formula	system	method	remark	defect transition level (+1/0) above E<sub>V</sub> of Si<sub>0.25</sub>Ge<sub>0.75</sub> [eV]	(+1/0) charge transition level below the CBM of Si<sub>0.25</sub>Ge<sub>0.75</sub> [eV]	thermodynamic transition level ε(+1/0) relative to the valence band maximum of amorphous SiO<sub>2</sub> [eV]	(+1/0) charge transition level below the CBM of amorphous SiO<sub>2</sub> [eV]
interstitial H near the interface of SiO2 on relaxed Si0.25Ge0.75(001)	1.0 Å into the amorphous SiO2 from interface 2, bonded to 1 Ge + 1 Si at charge +1, bonded to 1 Si at charge -1	HSE06	one site in one model; a metastable level; this method missed its lab check	0.57	0.26	4.95	2.52